According to r²SCAN, Sc3ZrCo [C2/m] has a ρ × λ (worst axis) of 29.6 ×10⁻¹⁶ Ω m² and a current spin polarization of -4 %. According to r²SCAN, EuO₇Si₂Th [C2, monoclinic] has a theoretical energy band gap of 0.52 eV.